Computed values

SnGeSi2O8 in Immm; LAK; calculated smallest direct gap 3.435 eV